crystal & symmetry & case & functional & remark & result & expt. \\
\hline
B2 IrAl & #221 & +3% uniaxial strain along [110], other dimensions held & DFT-LDA & doubtful & density of states N(E) averaged over approximately EF ± 0.2 eV 0.380 states/eV per atom; mean Fermi velocity ⟨vF⟩ 3.733 10⁵ m/s & - \\
Fe3Co3Ni & #42 & - & r²SCAN & - & density of states N(E) averaged over approximately EF ± 0.2 eV 0.688 states/eV per atom; DOS spin polarization near EF -60.67 %; maximum site-projected spin moment 2.924 μB & - \\
Sc2PbSb & Cmcm & - & r²SCAN & - & mean atomic volume 25.4 Å3/atom & - \\
PtV2Se6 & #12 & spins alternating (010) planes & rev-vdW-DF2 & - & mean atomic volume 20.0 Å3/atom & - \\
K2CuAuF6 & I4/mmm & - & r²SCAN & - & formation enthalpy -2.08 eV per atom & - \\
Ca2AuO2I & #166 & +1.5% biaxial strain in the (10-10) plane, other dimensions held & WC & - & computed band gap 2.13 eV & - \\
MoPt4Ni3 & #139 & at 3 GPa & r²SCAN & - & mean atomic volume 13.4 Å3/atom & - \\
Au2InSn & #166 & - & MACE-MPA-0 (machine-learned potential) & doubtful: it relaxed to a cell whose proportions differ from the given one's by over 8% & formation enthalpy -0.16 eV per atom & - \\
Cu2HgTiS4 & #121 & +2.25% uniaxial strain along [100] & DFT-LDA & - & computed band gap 0.21 eV & - \\
MnNi6Cu & P4/mmm & - & GGA-PBEsol & without LO-TO splitting & highest Γ-point phonon frequency 299 cm-1 & - \\
Ca2SnO4 (calcium orthostannate) & #55 & -1.5% biaxial strain in the (001) plane & HSE & - & computed smallest valence-to-conduction band gap at the same k-point 4.626 eV; strain-induced change in total energy 5.353 meV atom⁻¹; mean biaxial stress (tension positive) -4.161 GPa & unstrained Ca2SnO4 (Pbam): band gap 5.05 eV \\
Ti3Co5Al2 & #123 & +1.2% biaxial strain in the (001) plane & GGA-PBEsol & - & lattice strain Δd/d0 of the (001) planes -1.167 % & - \\